PBEsol gives Pd6Se (R-3m) a volume of 14.9 Å³/atom.
HSE06 gives In3Se (I4/mmm) a volume of 26.7 Å³/atom.
PBEsol+SOC gives Y2MnZn4Ga3 (P-4m2) a net moment of 0.37 μB/atom.
LDA predicts that Sn5SSe5Te4 (P3m1) (+2% biaxial strain in the (0001) plane) has a calculated band gap of 0.00 eV.
MACE-MPA-0 (machine-learned potential) gives Ca3ZnO (Pm-3m) (-2% biaxial strain parallel to (110)) an energy relative to the unstrained cell of 5.643 meV/atom and a mean in-plane stress, positive in tension of -1.994 GPa.
r2SCAN+rVV10 gives AgNbS3 (P21/m) (remark: doubtful: it includes the strain energy of another functional's geometry) an energy of formation of -0.79 eV/atom.
r2SCAN predicts that V2Cr3 (I4/mmm) (-1% biaxial strain in the (001) plane) has a density of states within about 0.2 eV of the Fermi level of 0.633 states/eV per atom, an energy relative to the unstrained cell of 3.975 meV/atom and a mean in-plane stress, positive in tension of -5.235 GPa.
B3PW91 gives ordered Hg0.25Mg0.75S0.75Te0.25 (R3m) a calculated band gap of 1.36 eV.
PBEsol predicts that MnN (I4/mmm) has a bulk modulus of 227 GPa.
PBEsol predicts that La6GeTe3S2 (C2/m) has a volume of 29.3 Å³/atom.
MACE-MPA-0 (machine-learned potential) predicts that CaCdPH (P63mc) has a lowest optical phonon at the zone centre (negative if imaginary) of 66.22 cm⁻¹.
PET-OMat-S (machine-learned potential) gives Fe8MnNi (P3m1) a bulk modulus of 168 GPa.
PBEsol gives Zr4PtCu (I422) (-1% biaxial strain parallel to (100)) a density of states within about 0.2 eV of the Fermi level of 1.064 states/eV per atom, an energy relative to the unstrained cell of 2.036 meV/atom and a mean in-plane stress, positive in tension of -1.678 GPa.
PBEsol gives Au6Pd2Sn3Sb (Pmm2) (at the lattice parameters of Ni6Pd2Sn3Sb) a mean distance to the nearest neighbour of 2.540 Å and a mean distance from the Au site to its 10 nearest neighbours of 2.554 Å.
r2SCAN predicts that MnBPb (P21/m) (spins 90° spiral) has a net moment of 0.00 μB/atom.
PBEsol gives MoNi5Al4 (P4/mmm) (+0.5% biaxial strain parallel to (001)) a density of states within about 0.2 eV of the Fermi level of 0.612 states/eV per atom, an energy relative to the unstrained cell of 0.147 meV/atom and a mean in-plane stress, positive in tension of 0.706 GPa.
optB88-vdW gives Zn2HgSe2Te (Cm) a mean electron mass of 0.04 m_e.
r2SCAN+rVV10 predicts that MgZn2Cl6 (C2/m) (-1.5% biaxial strain in the (001) plane) has a volume of 21.0 Å³/atom.
MACE-MPA-0 (machine-learned potential) gives In3O (P6322) an energy of formation of -0.41 eV/atom.
When AlN (F-43m) is measured, the band gap is 5.34 eV (zinc blende, indirect). r2SCAN+D3(BJ) predicts that zinc-blende AlN has a calculated band gap of 3.99 eV.
r2SCAN predicts that YNiIn5 (P4/mmm) has a reflectance at 589 nm of 63.76 %, a refractive index at 589 nm of 3.305, an extinction coefficient at 589 nm of 4.236, a refractive index at 193 nm of 0.711 and an extinction coefficient at 193 nm of 2.225.
SevenNet-l3i5 (machine-learned potential) gives W2Co3Ag3 (Amm2) (at 5 GPa) a volume of 14.5 Å³/atom.
PBEsol predicts that NiGe (P213) has a density of states within about 0.2 eV of the Fermi level of 0.410 states/eV per atom.
TM predicts that ordered CoPdGe0.5Si0.5 (P4mm) has a net moment of 0.31 μB/atom.